Simulation summary

NdP [Fm-3m], (001) surface, 11.5 Å film; PBEsol; largest spin moment on one atom: 3.062 μB
Ni2NdB2C [I4/mmm, no. 139]; r2SCAN; largest spin moment on one atom: 2.686 μB
GaCuDy2(110) slab [P4/mmm, no. 123], 4.9 Å film; PBEsol (remark: not the ground state; doubtful: the result may have an error that comes from the set-up or the analysis); largest spin moment on one atom: 4.577 μB
MgMoF6 [C2/m], sheet, 2 layers; LDA; largest spin moment on one atom: 1.028 μB
Ti2V2O7(010) slab [P-1, no. 2], 5.0 Å film; PBEsol; largest spin moment on one atom: 1.320 μB
VNb2Se4(010) slab [C2/m, no. 12], 6.9 Å film; HSE06 (remark: not the ground state); largest spin moment on one atom: 2.548 μB
Sn2MnO2Cl2 [C2/m, no. 12], two-dimensional (2D) nanosheet, 2 layers; r²SCAN+rVV10 (remark: not the ground state); largest spin moment on one atom: 4.291 μB
RbMgCrF6 [P312]; mBEEF; largest spin moment on one atom: 2.905 μB
CoK2F2Br2 [C2/m, no. 12]; PBEsol; largest spin moment on one atom: 2.510 μB
Cr2PdNiNa4F14 [C2/m, no. 12]; LDA+U; largest spin moment on one atom: 2.410 μB
Dion–Jacobson phase Nb3Sr2CsO10, neutral strontium vacancy, 32-atom cell; r2SCAN; largest spin moment on one atom: 0.332 μB
NiNdSb2 [P4/nmm, no. 129]; PBEsol; largest spin moment on one atom: 3.035 μB
NiNaO2(010) slab [P21/c, no. 14], 6.0 Å film; r²SCAN+rVV10; largest spin moment on one atom: 1.502 μB
Bi2NiRb2 [Cmcm, no. 63]; LDA; largest spin moment on one atom: 0.079 μB
ZrTi2CrN4 [P4/mmm, no. 123], neutral antisite titanium on the zirconium sublattice, 32-atom cell; HSE12s; largest spin moment on one atom: 2.953 μB
NiGeO3(0001) slab [R-3, no. 148], 18.2 Å film; vdW-DF-cx; largest spin moment on one atom: 1.573 μB
CoTl3Cl5 [I4/mcm, no. 140]; PBEsol (remark: doubtful: it relaxed to a cell whose proportions differ from the given one's by over 8%); largest spin moment on one atom: 2.339 μB
Ni2AsPO8 [Imm2, no. 44]; WC; largest spin moment on one atom: 0.835 μB
Zn8Hg4InCd11S24 [P3m1, no. 156]; r2SCAN (remark: doubtful: the moment doesn't fit the electron count, so bands are partly filled on this k-mesh); largest spin moment on one atom: 0.094 μB
TlGeVCl6 [P312]; TASK; largest spin moment on one atom: 2.160 μB
RuNaF6 [R-3, no. 148]; HLE16; largest spin moment on one atom: 2.287 μB
stannite HgCu2GeS4 [I-42m, no. 121], sodium substitutional on germanium, 1 in 4; PBEsol; largest spin moment on one atom: 0.054 μB
AlCoFe [P3m1, no. 156], neutral antisite iron on the cobalt sublattice (8-fold site), 36-atom cell; mBEEF; largest spin moment on one atom: 2.796 μB
KSmS2 [R-3m], (11-20) surface, 4.1 Å film; HSE06; largest spin moment on one atom: 5.024 μB
Cr2GaKO8 [C2/m, no. 12], neutral oxygen vacancy (site 1 of 3), 36-atom cell; HSE06 (remark: doubtful: differences from other cells or methods may come from unequal k-meshes, smearings or other settings); largest spin moment on one atom: 1.506 μB
VCrCsCl6(11-20) slab [P312, no. 149], 9.3 Å film; PBEsol; largest spin moment on one atom: 3.110 μB
SnCrO4 [I-4m2, no. 119]; HSEsol; largest spin moment on one atom: 1.957 μB
Ag4Mn3Te8 [R-3m]; HISS; largest spin moment on one atom: 4.430 μB
SnMnY2O6 [R3, no. 146]; r2SCAN; largest spin moment on one atom: 4.127 μB
Fe2La3Sb3O14 [R-3m, no. 166]; HSE06; largest spin moment on one atom: 3.703 μB
MnCa5P4(010) slab [Cm, no. 8], 4.0 Å film; HSE12s (remark: not the ground state); largest spin moment on one atom: 4.409 μB
NiPdF6(10-10) slab [R-3, no. 148], 7.1 Å film; PBEsol; largest spin moment on one atom: 1.672 μB